Simulation summary

According to r2SCAN+rVV10 shifted to the HSE06 gap, CuC10N2H8Cl4 [P-1] has a refractive index at long wavelengths of 1.77, an electronic permittivity of 3.13, a refractive index at 589 nm of 1.80, a birefringence at long wavelengths of 0.303, a birefringence at 589 nm of 0.323 and a Abbe number of 30.

According to r2SCAN shifted to the HSE06 gap, samarium tantalate [C2/c] has a refractive index at long wavelengths of 2.04, an electronic permittivity of 4.15, a refractive index at 589 nm of 2.07, a birefringence at long wavelengths of 0.081, a birefringence at 589 nm of 0.088 and a Abbe number of 43.